Computed values

Task: estimate the CHGNet 0.3.0 (machine-learned potential) result for MoMnFeZn [F4̄3m] (-3% equibiaxial strain in (001)).
Answer: volume per atom 12.9 Å³/atom

Task: estimate the HSE06 result for Hg₂Zn₅S₅Se₂ [R3m].
Answer: volume per atom 22.5 Å³/atom

Task: estimate the PET-OMat-S (machine-learned potential) result for AgCuPdSn [Pmmm].
Answer: volume per atom 16.7 Å³/atom

Q: What does r²SCAN give for InAl₄P₄Sb [R3m]?
A: The volume per atom is 23.1 Å³/atom.